Co4B3 [C2/c], neutral Co vacancy (site 1 of 2), 42-atom cell | PBEsol | density of states within about 0.4 eV of the Fermi energy: 0.974 states/eV per atom | degree of spin polarisation around EF: -16.94 % | total magnetization of the cell: 5.181 μ_B | maximum local spin moment: 0.445 μ_B
tetragonal HfTiNi2Cu2Ga2 [No. 115], neutral titanium vacancy (V(Ti)), 32-atom simulation cell | HSE06 | density of states within about 0.4 eV of the Fermi energy: 0.329 states/eV per atom